| formula | symmetry | case | theory | remark | result |
|---|---|---|---|---|---|
| bare C54-TiSi2(001) slab | - | reaction Ru(EtCp)(NC4H4) → C11H12NRu* + H* (by C-H scission; Ru(EtCp)(NC4H4) = (ethylcyclopentadienyl)(pyrrolyl)ruthenium), 10 Pa gas pressure, 1.57 nm² cell | transition-state theory on rev-vdW-DF2//r2SCAN+rVV10 | this method missed its lab check on sticking probabilities; its electronic state is in doubt; the slab has a lower form | log10 of the reaction probability per collision (250 °C) 0.0 |
| the gas-phase reaction Hf(NiPr2)4 → HfH(NiPr2)3 + iPrN=CMe2 | - | - | ωB97M-V//PBE0-D3(BJ) | not checked against measurements | reaction enthalpy at 298 K 136.4 kJ/mol; Gibbs energy of reaction at 298 K and 1 bar 66 kJ/mol; Gibbs energy of reaction at 500 K and 1 bar 19 kJ/mol; Gibbs energy of reaction at 700 K and 1 bar -27 kJ/mol |
| layered hexagonal (held flat) GaN with In on 33.3% of the cation sites | - | clamped to the wurtzite phase's (0001) plane at +1% biaxial strain, one quasi-random Ga32In16N48 cell | r2SCAN+rVV10 | not checked against measurements | lattice constant a 3.328 Å; lattice constant c 5.140 Å |
| Si(100)-(2×1) with one OH and one H per dimer, all OH on the same side of the dimer row | - | reaction O-H* + Hf(NEtMe)4 → O-Hf(NEtMe)3* + HNEtMe (first ligand exchange), in-plane supercell area 1.18 nm² | r2SCAN+rVV10 | - | zero-point correction to the reaction energy (from the separated reactants to the separated products) 0.05 eV |
| elementary step AlH3Cl* → AlH2Cl* + H* on the Al-terminated (110) surface of γ-TiAl | - | - | rev-vdW-DF2 | - | Al-H distance in the transition state (breaking bond) 2.30 Å; magnitude of the transition state's imaginary frequency (rigid slab) 426 cm-1; net Bader charge on the adsorbate in the transition state -1.96 e; zero-point correction to the forward barrier -0.07 eV |
| amorphous In-Ga-Zn oxide (In:Ga:Zn = 1:3:6) | - | Zn atom (neighbours O at 1.95, 2.04, 2.10 and 2.28 Å; nearest metal Zn at 2.78 Å; 1.68 Å from the defect) at an O vacancy (charge +1; the missing O was bonded to 1 Ga and 3 Zn; nearest metals Zn at 1.7 Å, Zn at 1.7 Å, Zn at 2.5 Å, Ga at 2.8 Å and Zn at 3.1 Å) | LAK on r2SCAN geometries | not checked against measurements; a learned potential made the glass; the isotropic part lacks core polarization; this form is never the stable one in HSE06 | isotropic ⁶⁷Zn hyperfine coupling 199 MHz; principal ⁶⁷Zn hyperfine value (smallest in size) 189 MHz; principal ⁶⁷Zn hyperfine value (middle in size) 192 MHz; principal ⁶⁷Zn hyperfine value (largest in size) 216 MHz |
| hydrogen interstitial in a-InGaZnO4 | - | mean of the values at the individual sites | DD-PBE0 | a learned potential made the glass; not checked against measurements; some of its traps are shallow in r2SCAN, and may ionise in a larger cell | energy as a hydroxyl beside two trapped electrons less that as a hydride (charge -1) -0.31 eV |
| In-Ga-Zn oxide (amorphous, 1:2:1 metal atomic ratio) | - | Ga atom (bonded to 4 O; 3.02 Å from the defect) at interstitial H (charge +1; as a hydroxyl; nearest metals In at 2.5 Å, Ga at 2.5 Å, In at 2.6 Å, Ga at 3.0 Å and Ga at 3.0 Å) | r²SCAN | not checked against measurements; a learned potential made the glass; includes a lasting rearrangement of the glass; without the cell's charged background, about 0.2 eV higher per unit of positive charge; with the core hole its sign may differ | initial-state Ga 1s binding-energy shift (relative to its element's mean in the defect-free film) 0.49 eV; initial-state Ga 1s binding-energy shift (relative to the same atom without the defect) 0.11 eV |
| Ir (iridium) | Fm-3m, #225 | tantalum at a substitutional site (TaIr) | r²SCAN | - | relaxation volume (216-site supercell) 3.0 Å³; distance from the defect atom to the nearest Ir atom 2.72 Å; Bader charge of the Ta defect atom 1.77 e |
| Mo (molybdenum) | Im-3m, #229 | tensile axis ∥ [110], all other σij = 0 | r²SCAN | past the first instability in r2SCAN | shortest Mo-Mo distance (among the unstrained crystal's neighbours, at the highest stress) 2.57 Å; longest Mo-Mo distance (among the unstrained crystal's neighbours, at the highest stress) 3.57 Å |
| acid hydrolysis of the Si–O bond in the SiO2 cluster model SiF3-OSi(OH)3 by aqueous H3O⁺ | - | explicit solvation by 3 further H2O, 1 mol dm⁻³ etchant, associative mechanism as an alternative to the lowest route found | ωB97M-V/SMD//B3LYP-D4 | this method missed its lab check; probably too high, as the hydronium must stay beside the bond | Gibbs energy barrier at 25 °C (largest rise from the reactants or any minimum reached first) 75.3 kJ/mol |
| isolated slab with 6 metal-atom layers built from bulk ferroelectric Pca21 Hf0.5Zr0.5O2 in the (001) orientation | - | polarization along c, Hf and Zr on alternating planes, (1×2) surface cell of 53 Å² with 2 OH⁻ bound to the positive side and 2 H⁺ to the negative side | PBEsol on r2SCAN+rVV10 geometries | not checked against measurements; rough, as the bare film leaves this phase | energy change from the bare film (per pair of charges put on the faces, taking up H2O, negative if favorable) -1.418 eV |
| m-hafnium oxide | - | indium-for-hafnium substitution (InHf), charge 0, spin 1/2, about C1 symmetry, nucleus: Hf with 7 O at 2.07 to 2.18 Å, 2.07 Å from the atom with the most spin | HSE | a lower, rearranged state exists; the isotropic part lacks core polarization | isotropic ¹⁷⁷Hf hyperfine coupling a -22.1 MHz; axial ¹⁷⁷Hf hyperfine coupling b (A∥ = a + 2b) 0.75 MHz |
| SH⁻ formation via La atom loss upon electron attachment to gas-phase La(SH) | - | - | ωB97M-V//ωB97X-D3(BJ) | not checked against measurements; spin-contaminated; an atom's spin-orbit lowering may be too small | thermochemical threshold energy at 0 K 1.53 eV |
| α-cristobalite SiO2(101) with 4.9 single silanols per nm² | - | band of the Si-O stretch of OH bonded to Hf and Si (mixed with the motion of the slab's own bonds; one mode per cell) at the reacting site after the step Hf-O-H* + HfCl4 → Hf-O-HfCl3* + HCl (earlier: HfCl4 binds at O-H and loses Cl as HCl, then H2O replaces the grafted group's Cl with OH, releasing HCl (three times)), 1.6 nm² cell | r2SCAN+rVV10 | such values missed their lab check in r2SCAN+rVV10; the product may have lower forms; less sure, as it couples to atoms that were held | harmonic wavenumber 819 cm-1; harmonic wavenumber with D in place of H 791 cm-1 |
| Ge (germanium) | - | divacancy (VGe–VGe), at the measured lattice, charge -1, spin 1/2, about Cs symmetry, nucleus: Ge with 4 Ge at 2.45 to 2.50 Å, 2.5 Å from the atom with the most spin, mean of 2 alike, the higher in isotropic coupling's size of 2 such | r2SCAN on HSE06 geometries | this charge is never the stable one; may be spin-contaminated; the isotropic part lacks core polarization | isotropic ⁷³Ge hyperfine coupling a -15.7 MHz; axial ⁷³Ge hyperfine coupling b (A∥ = a + 2b) -2.61 MHz |